DFT results

collapsed tetragonal calcium iron arsenide by SevenNet-0 (machine-learned potential) -> formation energy -0.58 eV/atom
AlCu(010) surface in P2_1/m, monoclinic, 4.1 Å thick film by PBEsol -> mean distance to the nearest neighbour 2.433 Å, distance between the film's outermost nuclei 2.858 Å, shortest distance between two atoms 2.379 Å